## LaY(BH4)6 in Fm-3, No. 202
HSE06 results
calculated energy gap: 6.0 eV

## Li2SnS3 in C2/m, (111) surface
r2SCAN+rVV10 results
surface energy per unit area: 0.6 J/m^2

## Fe6WO12 in R-3
harmonic phonons (r2SCAN, with PBEsol+U's Born charges) results
min. optical phonon freq. at Γ (DFT-r2SCAN, neg. if imag.): 126 cm-1
highest zone-centre mode frequency from r²SCAN, neglecting LO–TO splitting: 827 cm-1
softest cell-doubling zone-boundary phonon in r2SCAN (imaginary frequencies given as negative): 79 cm-1
largest imaginary phonon frequency (r2SCAN, given as negative, 0 if none): 0 cm-1
r²SCAN maximum phonon frequency ω_max: 832 cm-1
average phonon frequency (r2SCAN): 354 cm-1

## CaGa4O7 in C2/c, No. 15
r2SCANh results
E_f: -2.3 eV/atom

## KHg2F6 in R32, No. 155
r2SCAN, from the Fermi surface results
average plasma frequency ω_p: 2.78 eV

## RhIr3S6 in R3, No. 146
HSE06 results
total magnetic moment per atom: 0.0 μ_B/atom

## NiCu4Al5 in C2/m, No. 12
r2SCAN results
volume per atom: 13 Å^3/atom

## Y15Bi4Mg5AsSe15 (01-12) in R-3m, No. 166
r2SCAN+rVV10 results
E_vac − E_F: 3.2 eV

## Li4ZnGa2 in R-3m, No. 166
r2SCAN results
E_f: -0.3 eV/atom

## Be3WN4 in P-43m
r2SCAN results
bulk elastic modulus: 198 GPa

## Ca6CBi2 (101) in P4/mmm, No. 123
r2SCAN results
remark: perhaps lowered by a distortion
surface energy per unit area: 0.7 J/m^2

## BaEuF4 in P2_1/m, No. 11
r2SCAN results
proportion of the positive part of the thermal expansion coefficient α at 300 K cancelled by phonons with Grüneisen parameter γ < 0, from the r2SCAN functional: 0.00 %
absolute difference between the r2SCAN mean linear thermal expansion coefficient at 300 K and 17 × 10⁻⁶/K: 7.4 ppm/°C

## CaThV2O8 in I-4, No. 82
r2SCAN+U results
E_f: -3.1 eV/atom

## Ba4HgAl6O14 in I-42m, No. 121
r2SCAN results
volume per atom: 18 Å^3/atom

## Zr2AsTe in P63/mmc, spin-orbit: if heavy
the Boltzmann equation for a metal (on r2SCAN's electron-phonon coupling, with PBEsol's spin-orbit correction) results
intrinsic (phonon-limited) resistivity ρ at 300 K: 41.42 μΩ·cm
ρ_ph(300 K) along the best-conducting direction (r2SCAN, SOC-corrected where applicable): 33.63 μΩ·cm
resistivity anisotropy ρ_max/ρ_min (r2SCAN, with any spin-orbit correction): 2.29
electron mean free path λ at 300 K (r2SCAN, with any SOC correction): 4.7 nm
τ_Drude (300 K, r2SCAN, SOC-corrected where applicable): 8.1 fs
300 K resistivity of 8-nm-wide square nanowires from r2SCAN, corrected for spin-orbit interaction where applicable: 49.6 μΩ·cm

## Tb4FeCr3O12 in P-1, No. 2, temperature: 300
r2SCAN+rVV10 results
remark: without scattering by spins
r2SCAN-BTE phonon thermal conductivity at 300 K, maximised over all directions: 8.33 W m⁻¹ K⁻¹
isotropic average of the lattice thermal conductivity tensor at 300 K without isotopic disorder (phonon Boltzmann equation, r2SCAN meta-GGA): 8.04 W m⁻¹ K⁻¹
κ_ph,a (300 K, r2SCAN BTE): 7.91 W m⁻¹ K⁻¹
κ_lat,b (300 K, BTE, r2SCAN): 7.87 W m⁻¹ K⁻¹
lattice thermal conductivity along [001] at 300 K obtained by solving the BTE with r2SCAN force constants: 8.31 W m⁻¹ K⁻¹